[PBEsol+DMFT] CoPt3Ni2Ti3 (Imm2, #44): largest lasting moment of a d shell in the paramagnet = 0.244 μB, largest instantaneous moment of a d shell = 1.642 μB, mass enhancement of the quasiparticles = 1.275
[PET-OMat-S (machine-learned potential)] ScAgSn2Se4 (P-1), P-1 order: formation energy = -0.72 eV per atom
[r²SCAN] FeCo3 (P4/mmm, #123): magnetic moment = 2.11 μB per atom
[PET-OMat-S+D3(BJ) (machine-learned potential)] Sr2Ca2AsBiO (I4mm, #107), biaxially strained by -3% in the (110) plane: volume = 24.9 Å³ per atom
[HISS] N-Nb2O5, biaxially strained by +1% in the (001) plane: computed band gap = 3.76 eV; vs observed: Nb2O5 (phase not stated): band gap = 3.4 eV (n-type)
[r²SCAN] NpSb (P4/mmm, #123) (remark: doubtful: it relaxed to a cell whose proportions differ from the given one's by over 8%): density of states within about 0.2 eV of the Fermi level = 0.835 states/eV per atom, mean Fermi velocity = 3.355 10⁵ m/s, spin polarisation near the Fermi level = 69.36 %, largest spin moment on one atom = 4.027 μB; vs observed: NpSb (NaCl type, Fm-3m): ordered moment = 2.5 μB (for Np)
[r²SCAN] Y2Au6Al (C2/m, #12): density of states within about 0.2 eV of the Fermi level = 0.364 states/eV per atom
[PBEsol] MnCo2Zn3 (Cmmm), +1% biaxial strain in the (001) plane, other dimensions held: mean distance to the nearest neighbour = 2.561 Å, shortest distance from Co to its first shell of neighbours = 2.567 Å, longest distance from Co to its first shell of neighbours = 2.589 Å
[LDA (VWN)] LaNi2AsN (Cmcm, #63), +3% [001]/[010] shear strain: density of states within about 0.2 eV of the Fermi level = 0.709 states/eV per atom
[WC] Fe10InSn (C2/m, #12): density of states within about 0.4 eV of the Fermi level = 0.871 states/eV per atom, spin polarisation near the Fermi level = -24.49 %, largest spin moment on one atom = 2.564 μB
[r²SCAN] Mg3Cd2BeSe6 (P3m1, #156): hole mass (harmonic mean over directions) = 0.479 m_e
[PET-OMat-S (machine-learned potential)] InGaAl5P7 (R3m, #160), biaxially strained by +1% in the (0001) plane: energy relative to the unstrained cell = 2.288 meV/atom, mean in-plane stress, positive in tension = 1.672 GPa
[PET-OMat-S (machine-learned potential)] Ta2Ru3CrN6 (C2/m, #12) (remark: without LO-TO splitting): highest zone-center phonon = 572 cm⁻¹
[r²SCAN+rVV10] V3Cr3Ge2 (R32, #155): formation energy = -0.24 eV per atom
[HSE06+D3] CO2 (P42/mnm, #136), external pressure of 2 GPa: lattice constant a = 4.089 Å, lattice constant c = 4.611 Å, density = 1.896 g/cm³, mean distance to the nearest neighbour = 1.161 Å, shortest distance from C to its first shell of neighbours = 1.161 Å, longest distance from C to its first shell of neighbours = 1.161 Å; vs observed: CO2 (solid, Pa-3) at ambient pressure: density = 1595.2 kg/m³ (173.15 K, solid at equilibrium with its vapour)
[MACE-MPA-0 (machine-learned potential)] ordered Ga0.6Al0.4P0.4Sb0.6 (I-4m2, #119): shear modulus (Hill average) = 30.97 GPa, Young's modulus (Hill average) = 79.51 GPa, elastic constant C11 = 104.2 GPa, elastic constant C12 = 28.00 GPa, elastic constant C13 = 49.06 GPa, elastic constant C33 = 90.72 GPa